Simulation summary

Calculations on BaLaCuSe3 in Cmcm with PBEsol yield an energy of formation of -1.6 eV per atom.

Calculations on GeRh3Y2 in #166 with PET-OMat-S (machine-learned potential) yield an energy of formation of -0.9 eV per atom.